| compound | symmetry | case | method | remark | result |
|---|---|---|---|---|---|
| Hf5SSe9 | Cm | - | rev-vdW-DF2 | - | volume 24.6 Å³ per atom |
| TiMo3 | Cmmm | (010) surface, 6.7 Å film | WC | - | work function Φ 4.78 eV |
| Sc3Ir2Zn | P4/mmm | (101) surface, 9.1 Å film | r2SCAN+D3(BJ)-ATM | - | work function Φ 3.60 eV |
| Fe5O8(110) slab | C2/m | 4.8 Å film | r2SCAN meta-GGA | - | electron affinity 5.66 eV |
| IrCo4Al5(110) slab | P4/mmm | 6.1 Å film | r2SCAN meta-GGA | - | average nearest-neighbor distance ⟨dNN⟩ 2.437 Å; slab thickness d between the centres of the outermost atoms 4.294 Å; minimum interatomic distance 2.377 Å |
| Ba4CaTe5 | - | (11-20) film, about 10 Å thick ({110} on the underlying cubic axes) | DFT (PBEsol) | - | E_vac − E_VBM 4.11 eV |
| Mg3ScPt12 | P4/mmm | neutral Sc-on-Mg antisite defect (site 1 of 2), 32-atom cell, from the pure elements | DFT (PBEsol) | - | formation energy E_f -2.10 eV |
| AgAl3P2Te2 | P-4m2 | - | r2SCAN meta-GGA | - | hole effective mass mh* harmonically averaged over directions 0.644 mₑ |
| VW5Mo6 | Immm | neutral Mo vacancy (next to 1 V and 7 W), 24-atom cell, from the pure elements | r2SCAN meta-GGA | - | formation energy E_f 3.80 eV |
| MnFe4(010) slab | Fmmm | 7.8 Å film | r2SCAN meta-GGA | doubtful | work function Φ 4.88 eV |
| Ta2PtAl3 | P6_3/mmc | - | revTPSS | - | volume 15.3 Å³ per atom |
| Li2LaAlO4 | I-42m | Mg replacing Li, 1 in 8 | r2SCAN+D3(BJ)-ATM | - | calculated widest gap in the density of states around EF 5.032 eV; calculated E_gap (HOMO-LUMO) 0.000 eV |
| HfTi2SnS8 | P3m1 | As replacing S (site 6 of 8), 1 in 24 | optB88-vdW | doubtful: it includes the strain energy of another functional's geometry | substitution energy E_sub 2.14 eV |
| Au2GaTe3 | Cc | I replacing Te (site 3 of 3), 1 in 18 | mBEEF | doubtful: it includes the strain energy of another functional's geometry | substitution energy E_sub 0.12 eV |
| Sc3Ag3Te2Se4 | C2/m | - | PET-MAD-S 1.6+D3(BJ) (machine-learned potential) | - | E_f -1.18 eV per atom |
| TiPt4S10 | P-3m1 | - | rVV10 | - | density of states N(E) averaged over approximately EF ± 0.4 eV 0.193 states/eV per atom |